Simulation summary

Calculations on ordered Mo0.25W0.75S2 (Imm2) (-3% biaxial (010) strain at constant perpendicular cell length) with PET-MAD-S 1.6+D3(BJ) (machine-learned potential) yield a strain-induced change in total energy of 32.23 meV per atom and an avg. in-plane stress (+ = tension) of -9.950 GPa.